DFT results

Formula, Space group, System, Theory, Remark, Result
amorphous Ga-Zn oxide (Ga:Zn = 2:1), -, "O atom (of a hydroxyl; neighbours Ga at 1.88 Å (which has 5 O), Zn at 1.90 Å (4 O); H at 0.989 Å; 0.99 Å from the defect) at interstitial H (charge +1; as a hydroxyl; nearest metals Ga at 2.4 Å, Zn at 2.5 Å, Zn at 2.6 Å, Ga at 2.7 Å and Ga at 3.0 Å), 1 eV broadening, energy scale calibrated to ZnO's measured peak", r2SCAN with half a core hole, such values missed their lab check; a learned potential made the glass; includes a lasting rearrangement of the glass, oxygen K-edge XAS onset (0.25 Mb cross-section threshold) 533.63 eV; centroid energy of the O K-edge absorption spectrum between 528 and 548 eV 540.88 eV; O K-edge XAS peak position (1st of 4 peaks) 535.2 eV; photon energy of O K-edge absorption peak 2 of 4 537.9 eV; energy of the 3rd of 4 peaks in the O K-edge XAS spectrum 540.7 eV; energy of the 4th of 4 peaks in the oxygen K-edge X-ray absorption spectrum 542.4 eV
Ni2Si, Pnma, "point defect Cl_i, ground-state configuration, Cl adjacent to 4 Ni and 2 Si", r2SCAN meta-GGA, -, minimum Cl-Ni distance 2.14 Å; minimum Cl-Si distance 2.21 Å; distance between the Cl atom and the closest Si site of the perfect lattice 1.60 Å
amorphous In-Ga mixed oxide with a molar In-to-Ga ratio of 1:5, -, "O atom (bonded to 2 Ga; 3.57 Å from the defect) at interstitial H (charge +1; as a hydroxyl; nearest metals Ga at 2.5 Å, In at 2.6 Å, Ga at 2.6 Å, Ga at 2.7 Å and In at 2.8 Å)", LAK on r2SCAN geometries, "such values missed their lab check; a learned potential made the glass; the sign means little, as η is near 1", C_Q(¹⁷O) -4.43 MHz
the gas-phase ligand exchange Sn(C2H5)Cl3 + Zn(C2H5)2 → Sn(C2H5)2Cl2 + Zn(C2H5)Cl, -, -, transition-state theory with Eckart tunneling on PW6B95-D3(BJ)//ωB97X-D3(BJ), not checked against measurements, "log10 rate constant (cm3 molecule-1 s-1, 100 °C, high-P limit) -18.8; log10 rate constant (cm3 molecule-1 s-1, 200 °C, high-P limit) -18.3; log10 rate constant (cm3 molecule-1 s-1, 300 °C, high-P limit) -17.9; log10 rate constant (cm3 molecule-1 s-1, 400 °C, high-P limit) -17.7"
clean gold (111) surface, -, "ordered monolayer of the amine C10H6F17N (R-NH2 → RNH2*, R = 1H,1H,2H,2H-perfluorodecyl), Γ = 2.75 molecules nm⁻², 1/cell", BEEF-vdW on rev-vdW-DF2 geometries, not checked against measurements; without the herringbone reconstruction, reaction energy per molecule relative to the uncoated surface and gas-phase molecules (negative = favorable) -1.09 eV; work function Φ of the uncoated substrate 5.37 eV
Ta, Im-3m, "W randomly substituted for Ta, concentration of 12.0 per 100 host sites, no thermal vibrations, isotropic average", r2SCAN + Kubo-Greenwood on PBEsol geometries, -, residual (zero-temperature) resistivity 4.7 micro-ohm cm; ρ_res/c (c = defect concentration) 0.39 μΩ cm per % of sites
a free-standing (0001) film of 7 cation layers cut from wurtzite (P63mc) AlN, -, "2×2 cell, with 3 × (OH⁻ added on the positive face and H⁺ added on the negative face), doped with 1 Lu for Al per 33 Å² cell, dopants in the outermost cation layer at the polarization's negative face", one-shot HSE06 on r2SCAN+rVV10 orbitals and geometries, the same calculation in r2SCAN+rVV10 missed its lab check, "segregation energy per Lu atom from the film center, negative if favored 0.085 eV per Lu"
NiSi2, Fm-3m, "vacancy-assisted Pt migration, substitutional on the Si site, paired with V_Si", RPBE on r2SCAN geometries, "not checked against measurements; a lower, disordered structure isn't counted; may not be converged with the cell's size", "Eb(solute–vacancy), with Eb > 0 for attraction -0.27 eV"
β-Si3N4 (0001) surface without adsorbates, -, "As atom (bonded to 3 H, and to Si of the surface) of intact adsorbed AsH3, 0.67 nm⁻² coverage", PBEsol ΔSCF on r2SCAN+rVV10 geometries, "not checked against measurements; the surface is metastable, as it has a lower form; at best metastable, as a reacted form is lower", XPS chemical shift of As 3d5/2 vs. As bonded to 3 H in AsH3(g) 0.22 eV
TiAl3, I4/mmm, "I migration by the interstitial mechanism, at rest I takes a site of Al and pushes that atom out, in the fastest direction, nearly isotropic, under 1 bar of I2, as if the solution stayed dilute and no compound formed", r2SCAN + harmonic transition-state theory, "not checked against measurements; the lowest interstitial has a host atom off its site, which may take a high barrier to reach; a lower, broken-up form of the interstitial isn't counted; the small cell strains the saddle, raising its energy; one saddle of the network is mostly a move of host atoms, with an assumed prefactor; a lower path may have been missed; reaching this path from the most stable site may cost more", base-10 logarithm of the permeability in atoms per meter per second at 100 °C -84.2; base-10 logarithm of the permeability in atoms per meter per second at 400 °C -39.0; base-10 logarithm of the permeability in atoms per meter per second at 800 °C -18.1
interstitial In near the a-HfO2/a-In3GaZn2O8 interface, -, "1.0 Å into the amorphous HfO2 from interface 1, bonded to 4 O at charge +3, bonded to 1 In + 3 O at charge +1", r2SCAN meta-GGA, one site in one model; includes a wider rearrangement of the stack; not converged with the cell's size; the same calculation in HSE06 missed its lab check, (+3/+1) charge transition level above the a-In3GaZn2O8 VBM 0.80 eV
amorphous Ga-Zn mixed oxide with a molar Ga-to-Zn ratio of 1:1, -, "Ga atom (bonded to 4 O; 3.31 Å from the defect) at an O vacancy (charge 0; the missing O was bonded to 2 Ga and 1 Zn; nearest metals Ga at 1.4 Å, Zn at 1.9 Å, Ga at 2.0 Å, Ga at 3.3 Å and Ga at 3.4 Å)", HSE06 on r2SCAN geometries, such values missed their lab check; a learned potential made the glass, ⁷¹Ga C_Q 19.8 MHz
InP, -, "P_In–P_In complex, charge state -2, C1 symmetry", PBEsol at r2SCAN's lattice, further local modes may be missing, "mean distance from P to 3 P neighbours (for one of the defect's two P, 64-site cell, one k-point) 2.192 Å; mean distance from P to 2 P neighbours (for the other of the defect's two P, 64-site cell, one k-point) 2.202 Å"
partially F-terminated AlN(0001) (three F to every four top Al atoms), -, "N atom (bonded to 2 C and Si, and to Al of the surface) of intact adsorbed SiMe3(NMe2), 1.00 nm⁻² coverage", r2SCAN ΔSCF on r2SCAN+rVV10 geometries, "its lab check passed, but had no case like this; the slab has an unscreened polarization field; the slab's own field lowers the top's lines by roughly 0.55 eV against the substrate's; a bond of the surface opens", BE(N 1s) relative to E_vac of the surface prior to adsorption (single-line experimental calibration) 405.56 eV; N 1s BE shift from the substrate signal 2.23 eV; initial-state contribution to the N 1s core-level shift relative to the substrate peak 1.85 eV
MgZn3Se4, P-43m, "La on Zn's site, an ordered alloy, with the pure elements as reservoirs", rev-vdW-DF2 with HSE06 band edges, not converged with the cell's size; not checked against measurements, defect formation energy with EF halfway between the VBM and CBM -1.53 eV; defect charge state q (EF at midgap) 1 e
gas-phase metathesis SnCl4 + Al(N(CH3)2)3 → Sn(N(CH3)2)Cl3 + Al(N(CH3)2)2Cl, -, -, ωB97X-D3(BJ), -, reacting Sn-Cl bond length in reactant 1 2.28 Å; MBO(Sn–Cl) for the reacting bond in the first reactant 1.04; q_Hirshfeld(Sn) in the first reactant 0.56 e; r(Al-N) for the reacting bond of reactant 2 1.78 Å; Mayer bond index for the Al-N bond that reacts in the second reactant 1.11; Hirshfeld charge of the aluminum atom in the second reactant 0.58 e